We ran PET-OMAD-S (machine-learned potential) on VMo₃B₄ (Cmc2₁, orthorhombic) (ordered Cmc21 structure with 40% unlike-atom pairs) and found that its energy relative to the Pm order is 0.860 meV/atom.

When Na₂MgZrSeS₃ (P1, triclinic) is calculated with HSE06, the energy relative to the Pm order is -4.349 meV/atom.

We ran HSE06 on PdPt₃Si₄ (Cc, monoclinic) (remark: doubtful: it includes the strain energy of another functional's geometry) and found that its energy relative to the Pm order is -1.740 meV/atom.

When Ba₂Pd₂SeS₃ (P1̄, triclinic) is calculated with r2SCAN, the energy relative to the Pm order is -2.969 meV/atom.